First-principles data

formula	space group	system	method	remark	result
SnSTe	P21/c	-	LDA	doubtful: it includes the strain energy of another functional's geometry	ΔEf -0.17 eV per atom
RuAl8 (100) surface	I4/mmm	12.6 Å film	r2SCAN+SOC	-	electron work function 3.95 eV